DFT results

formula  space group  method  result
SrCa3Mn2O8  P4mm  r²SCAN+U  band-gap shift per unit pressure 28.8 meV/GPa; computed band gap volume deformation potential -4.39 eV; computed logarithmic volume derivative of the minimum direct bandgap -4.39 eV; volume scaling exponent of the magnetic moment 0.40; bulk modulus B 152 GPa
SrCr2P2  #139  DFT (r2SCAN)  imaginary dielectric function ε2 (interband only) at 3 eV 9.0; imaginary dielectric function ε2 (interband only) at 5 eV 7.5